Within DFT (PBEsol), MgHg₄SeTe₄ in Imm2 (under 1 GPa pressure) (remark: without LO-TO splitting) is found to have a highest phonon wavenumber at q = 0 (without LO–TO splitting) of 276 cm^-1.